formula	symmetry	case	functional	spin density integrated over the atom's Voronoi cell [electrons]
diamond cubic Si	Fd-3m	Al on Si's site next to Pt on Si's site, charge 0, spin 1/2, about C1 symmetry, nucleus: Si with 1 Pt at 2.34 Å and 3 Si at 2.34 to 2.39 Å, 4.02 Å from the atom with the most spin	PBEsol on HSE06 geometries	0.069